First-principles data

[r2SCAN+rVV10] pristine Co(0001), surface Co atom (bonded to 9 Co, and to Cl and In of the adsorbate; 0.1 Å above the adsorbate-free surface's top heavy atom) beside reacted InCl3 (split into In (on Co) and 3 × Cl (on Co)), coverage 1.19 × 10¹⁴ cm⁻² (remark: other products may be lower): shortest Co–Co bond = 2.42 Å, maximum Co–Co bond length = 2.55 Å, substrate–adsorbate bond distance d(Co–Cl) = 2.40 Å, substrate–adsorbate bond distance d(Co–In) = 2.92 Å